Calculated properties

Compound	Space group	Case	Functional	Remark	Result
Cd3ZnSTeSe2	Amm2	-	PBEsol	-	polycrystalline transverse sound velocity 1.720 km s⁻¹; Debye temperature from elastic wave velocities 191.5 K
SrCa2Te3	Immm	(010) surface, 16.1 Å film	HSE06	-	ionisation energy 5.03 eV
Fe$_2$LaSi	R3m	neutral Si-on-Fe antisite (site 1 of 2), supercell size: 32 atoms	r2SCAN+rVV10	doubtful	net spin magnetization integrated over the cell 28.19 μ_B
SnZrHfS$_2$Se$_4$	Cm	-	MACE-MPA-0+D3(BJ) (machine-learned potential)	-	E$_f$ -1.11 eV per atom
HfSnTe4	Cmc21	Se substituting for Te (site 4 of 4), 1 in 24	rVV10	-	substitution energy E$_{sub}$ -0.35 eV
Sc4AuGa3	P4/mmm	Pt substituting for Au, 1 in 4	r2SCAN	-	lattice constant a 3.365 Å; length of lattice vector c 13.26 Å; mean dopant-site bond length (CN = 8) 2.864 Å; change in average atomic volume -0.606 %
Cu$_3$K$_2$Se$_4$O$_{12}$	P$\bar{1}$	F substituting for O (site 5 of 6), on 1 of 24 sublattice sites	HISS	-	computed occupied-unoccupied gap 1.278 eV; net spin magnetization integrated over the cell 5 μ_B; largest local spin magnetic moment μ$_{spin}$ 0.816 μ_B
Al$_2$GeO$_5$	Cmcm	-	SCAN	doubtful: it includes the strain energy of another functional's geometry	E$_f$ -2.80 eV per atom